Simulation summary

an N vacancy near the interface of pseudomorphic Al0.5Ga0.5N on GaN(0001), 3.6 Å into the GaN from interface 2, the N face, (000-1), of GaN against Al0.5Ga0.5N, at a site bonded to 4 Ga | DFT (r2SCAN) (remark: one site in one model; shallow levels aren't counted) | stable charge state for E_F from E_V to E_C in GaN: 1 e